Simulation summary

Calculations on MgZr2Au3 [P4/mmm] with r2SCAN meta-GGA yield a principal EFG component V_zz at the Mg site of 0.34 ×10²¹ V/m², an EFG asymmetry parameter η at the Mg site of 0.00, a magnitude of C_Q(Mg) of 1.61 MHz, a highest Mg NQR frequency of 0.484 MHz, a principal EFG component V_zz at the Zr site of 1.84 ×10²¹ V/m² and an EFG asymmetry parameter η at the Zr site of 0.00.